DFT results

Crystal & Space group & Case & Theory & Remark & Result \\
\hline
otherwise H-covered Si(001)-2×1, with one Ga atom in the nearest like top site that isn't bonded to the site & - & reaction Cl* + H* → HCl(g) (recombinative desorption) at neighbouring atoms of two dimers in one row (Si-Cl and Si-H), no H on Ga, 2.36 nm² cell & r2SCAN+rVV10 & not checked against measurements & ΔE_rxn (separated products) 3.16 eV \\
an O vacancy with added S near the interface of amorphous SiO2 on amorphous InGaZnO4 (model 2) & - & 1.7 Å into the amorphous SiO2 from interface 1 & r²SCAN & one site in one model; shallow levels aren't counted & lowest-formation-energy charge state with the Fermi level at the valence band edge of amorphous InGaZnO₄ 2 e; stable defect charge for the Fermi level at the bottom of the conduction band of amorphous InGaZnO₄ 0.00 e \\
Na interstitial in a-Ti₃₇Al₂₇C₃₆ & - & atom relaxed after insertion at the largest voids, unweighted mean over sites & r²SCAN & a learned potential made the glass & magnetic moment of Na at the saddle point of the lowest-barrier hop 0.0 Bohr magnetons; d_NN(Na) at the saddle point of the lowest-barrier hop 2.44 Å \\
titanium trialuminide (TiAl₃) & I4/mmm & vacancy-assisted lithium migration, substituting for Al, as a complex with a vacant Al site & r²SCAN & this method missed its lab check; an upper bound & activation energy of diffusion at a fixed vacancy concentration 1.02 eV \\
2H polytype of MoS₂ (P63/mmc) with niobium replacing 12.5% of the molybdenum (2.3×10²¹ dopant atoms per cm³) & - & bulk layered material, ordered neutral dopants, lattice constants fixed at pristine r2SCAN+rVV10 values, SOC neglected & LAK on r2SCAN+rVV10 geometries & not checked against measurements; the band is ill-defined at some k-points & v_doped/v_undoped (band velocity at the Fermi surface, supercell folding corrected) 1.04; fraction of spectral weight remaining in the unfolded band at the Fermi surface (FS) 81 %; Nb contribution to the band at the Fermi level 3.8 %; wavefunction weight of the undoped band on the replaced atom at k_F 7.9 % \\
3C-carborundum & - & Cuᵢ migration, path: the lowest for long-range travel, charge +1 & PBEsol & not checked against measurements & activation energy for migration 1.69 eV; migration volume (positive if pressure raises the barrier) 1.8 Å3; dE_m/dε for in-plane biaxial strain, (001) plane (ε > 0 in tension) -32 meV/%; lowest (signed) strain coefficient of the migration energy among orientations, under uniaxial tension along [110] -48 meV/%; upper limit over orientations of the slope of hopping barrier versus tensile strain, uniaxial loading along [110] 14 meV/% \\
amorphous phase of In-Ga-Zn-O with 3:1:2 cation stoichiometry & - & O atom (neighbours Ga at 1.91 Å (which has 4 O), Zn at 2.05 Å (4 O), Zn at 2.09 Å (4 O), In at 2.22 Å (4 O); 3.13 Å from the defect) at an O vacancy (charge +1; the missing O was bonded to 2 In and 1 Ga; nearest metals Ga at 1.7 Å, In at 2.1 Å, In at 2.4 Å, Ga at 3.4 Å and Zn at 3.5 Å) & LAK on r2SCAN geometries & a learned potential made the glass; this form is never the stable one in HSE06 & s contribution to the local spin moment in the PAW sphere 0.005 electrons; p-projected spin density integrated over the atomic PAW sphere 0.042 electrons \\
a-HfO₂ slab with 6.7 surface OH per nm² & - & reaction [C5H7O2]* + Hf(OtBu)4 → OtBu* + [C5H7O2]Hf(OtBu)3* (Hf(OtBu)4 = tetrakis(tert-butoxo)hafnium) at a full inhibitor layer of acetylacetone (enol) (bound by Hacac + OH* → C5H7O2* + H2O; 3.3 per nm²), 1.19 nm² surface unit cell & rev-vdW-DF2//r2SCAN+rVV10 & not checked against measurements; a higher saddle may lie on the way; an unconfirmed saddle; one patch of a glass that a learned potential made & saddle-point energy relative to the isolated reactants 2.75 eV \\